{"compound": "amorphous H12Si108 (a-Si:H, 10 at.% H)", "system": "reaction Si-Si + H2 → Si-H + H-Si of one molecule with one Si-Si bond, attack on Si bonded to 4 Si at one representative 2.44 Å bond, displacing Si bonded to 4 Si at 99°, 107° and 132° to the breaking bond", "method": "transition-state theory on r²SCAN+rVV10", "remark": "not checked against measurements; a learned potential made the glass; other bonds change too; the highest of 4 saddles; rough, as the saddle's unstable mode wasn't resolved; no tunnelling or back reaction", "base-10 logarithm of the ZPE-inclusive rate prefactor in s⁻¹ at 25 °C": 13.5, "lg k at 400 °C (rate constant k in s⁻¹, reactant molecule already beside the bond)": -3.2, "base-10 logarithm of the ZPE-inclusive rate prefactor in s⁻¹ at 400 °C": 12.7, "lg k at 900 °C (rate constant k in s⁻¹, reactant molecule already beside the bond)": 3.3, "base-10 logarithm of the ZPE-inclusive rate prefactor in s⁻¹ at 900 °C": 12.4}
{"compound": "bare monoclinic-phase HfO2 (001) substrate", "system": "Mo atom (in ClMoO2; bonded to 2 O and Cl, and to 2 O of the surface) of reacted MoO2Cl2 (split into ClMoO2 (on Hf and O) and Cl (on Hf)), areal coverage of 0.95 per square nanometer", "method": "r²SCAN+rVV10", "remark": "the surface is metastable, as it has a lower form; other products may be lower", "d_min(Mo–O) [Å]": 1.67, "longest Mo–O bond [Å]": 1.81, "d_Mo-Cl [Å]": 2.64, "shortest Mo(adsorbate)–O(surface) bond length [Å]": 1.82, "Mo-O bond length to surface (max) [Å]": 1.90, "height above the topmost non-hydrogen atom of the adsorbate-free surface [Å]": 1.2}
{"compound": "hydroxylated α-Al2O3(0001) (15.3 bridging OH per nm²) with adsorbed AlCl", "system": "molecular adsorption, coverage 0.73 nm⁻²", "method": "ωB97M-V//r²SCAN+rVV10", "remark": "not checked against measurements; partly dissociated, with a bond stretched by over 18%", "E_ad (negative values indicate attraction to the surface) [eV]": -1.14}
{"compound": "a-InGaZnO4 (cooling rate 3 K/ps)", "system": "Zn atom (bonded to 4 O at 1.92 to 2.04 Å), sample 3, generated by quenching, no defect introduced", "method": "LAK on r²SCAN geometries", "remark": "such values missed their lab check; a learned potential made the glass", "⁶⁷Zn quadrupole coupling constant (C_Q) [MHz]": -24.2}